First-principles data

SrFePt (Imma) was studied in DFT (PBEsol), where its calculated electronic band gap equals 0.0 eV. Within GW (G0W0 from PBE), tetragonal HZO (HfZrO$_{4}$) (P$\bar{4}$m2) is found to have a calculated electronic band gap of 5.8 eV. Within DFT (PBE), Cu2TlInSe4 (I-4) (-2.4% uniaxial strain along [001]) is found to have a calculated electronic band gap of 0.0 eV. Within SCAN, trigonal TaReS$_{2}$Se$_{2}$ (P3m1) is found to have a calculated electronic band gap of 0.0 eV. tetragonal HfZr$_{2}$TiO$_{8}$ (P$\bar{4}$2m) was studied in r2SCAN meta-GGA, where its calculated electronic band gap equals 3.8 eV. cubic BaCa (Pm$\bar{3}$m) was studied in r2SCAN meta-GGA, where its calculated electronic band gap equals 0.0 eV. Within DFT (PBE), hexagonal ScTl$_{3}$C$_{3}$ (P6$_{3}$/mmc) is found to have a calculated electronic band gap of 0.0 eV. trigonal Cu$_{2}$ScGaO$_{4}$ (P$\bar{3}$m1) was studied in PBE0, where its calculated electronic band gap equals 3.0 eV. trigonal In$_{3}$GaN$_{4}$ (P3m1) (ε_[0001] = -1.6%, uniaxial) was studied in HSE06 hybrid DFT, where its calculated electronic band gap equals 0.9 eV. Within PW91, theta-Ga2Cu (P4/mmm) is found to have a calculated electronic band gap of 0.0 eV. tetragonal Pb$_{2}$GaSbO$_{6}$ (P4/mmm) was studied in DFT-LDA, where its calculated electronic band gap equals 0.4 eV. Within revPBE, rhombohedral B$_{6}$N$_{5}$P (R3) (under biaxial strain of -3.6% in the (0001) plane) is found to have a calculated electronic band gap of 3.2 eV. hexagonal chromium nitride (CrN) (P$\bar{6}$m2) (lattice parameters set to WN values) was studied in DFT (PBEsol), where its calculated electronic band gap equals 0.0 eV. A two-dimensional crystal of CrAsSe$_{4}$ (in-plane strain: -3%, biaxial) was studied in DFT-LDA, where its calculated electronic band gap equals 0.0 eV. Within r2SCAN meta-GGA, rhombohedral ZnCdGaAl$_{3}$O$_{8}$ (R3m) (under biaxial strain of +0.75% in the (0001) plane) is found to have a calculated electronic band gap of 3.5 eV. Within PBE+D3, α-Ga4GeO8 (C2/m) is found to have a calculated electronic band gap of 2.2 eV. trigonal InAlNSb (P3m1) (ε_[0001] = +2%, uniaxial) was studied in DFT-LDA, where its calculated electronic band gap equals 0.0 eV. Within DFT (PBEsol), HfTi5C3N3 (Cm) is found to have a calculated electronic band gap of 0.0 eV. tetragonal AgO$_{4}$I (I$\bar{4}$2m) was studied in HSE06+D3(BJ), where its calculated electronic band gap equals 1.7 eV. In experiments on AgO4I (I41/a), the band gap is 1.69 eV (direct). h-boron nitride (P6$_{3}$/mmc) (under uniaxial strain of +1.5% in the [1$\bar{1}$00] direction, other dimensions fixed) was studied in PBE0, where its calculated electronic band gap equals 5.4 eV. When unstrained BN (hexagonal, P63/mmc) is measured, the band gap is 6.4 eV (approximate). A two-dimensional crystal of GeSnSe$_{4}$ was studied in PBE0@PBE, where its calculated electronic band gap equals 1.5 eV. tetragonal Sc$_{2}$AlN$_{3}$ (I4/mmm) was studied in DFT (PBEsol), where its calculated electronic band gap equals 0.2 eV. Within PBE0, tetragonal Pb$_{3}$SnTi$_{2}$O$_{9}$ (P4/mmm) is found to have a calculated electronic band gap of 3.7 eV. Within revPBE, orthorhombic PtCoGeSi (Pmc2$_{1}$) (ε_[100] = -4.5%, uniaxial) is found to have a calculated electronic band gap of 0.0 eV.